{"compound": "Cs3RbAu7Sn2", "space_group": "R3m", "method": "PET-OMat-S (machine-learned potential)", "transverse speed of sound in a polycrystal [km/s]": 1.159, "elastic Debye temperature [K]": 121.2}
{"compound": "Ga5PAs4", "space_group": "R3m", "method": "GGA-PBEsol", "transverse speed of sound in a polycrystal [km/s]": 2.973, "elastic Debye temperature [K]": 349.6}
{"compound": "Te3SeO12", "space_group": "P-1", "method": "MACE-MPA-0+D3(BJ) (machine-learned potential)", "transverse speed of sound in a polycrystal [km/s]": 3.860, "elastic Debye temperature [K]": 560.9}
{"compound": "Pb6Te2SeS3", "space_group": "C2/m", "method": "PET-OMAD-S (machine-learned potential)", "transverse speed of sound in a polycrystal [km/s]": 1.655, "elastic Debye temperature [K]": 179.8}
{"compound": "SnTiSiO6", "space_group": "P1", "method": "MACE-MPA-0 (machine-learned potential)", "transverse speed of sound in a polycrystal [km/s]": 2.115, "elastic Debye temperature [K]": 272.5}
{"compound": "CsK3Pd2Cl8", "space_group": "Fmmm", "method": "PET-OMAD-S (machine-learned potential)", "transverse speed of sound in a polycrystal [km/s]": 1.597, "elastic Debye temperature [K]": 169.0}
{"compound": "K2MgZnF6", "space_group": "Fm-3m", "method": "GGA-PBE", "transverse speed of sound in a polycrystal [km/s]": 3.259, "elastic Debye temperature [K]": 451.9}
{"compound": "Hf3SnSi2Ge2O16", "space_group": "Pmm2", "method": "MACE-MPA-0 (machine-learned potential)", "transverse speed of sound in a polycrystal [km/s]": 3.947, "elastic Debye temperature [K]": 594.4}
{"compound": "Li3PSeS3", "space_group": "Cm", "method": "SevenNet-0+D3(BJ) (machine-learned potential)", "transverse speed of sound in a polycrystal [km/s]": 1.560, "elastic Debye temperature [K]": 196.3}
{"compound": "InGa3Al2P6", "space_group": "C2", "method": "GGA-PBEsol", "transverse speed of sound in a polycrystal [km/s]": 3.524, "elastic Debye temperature [K]": 422.7}
{"compound": "Ag2TaSbO6", "space_group": "R-3", "method": "GGA-PBE", "transverse speed of sound in a polycrystal [km/s]": 3.122, "elastic Debye temperature [K]": 449.2}
{"compound": "Ga2TeSSe", "space_group": "Cc", "method": "MACE-MPA-0 (machine-learned potential)", "transverse speed of sound in a polycrystal [km/s]": 1.972, "elastic Debye temperature [K]": 216.1}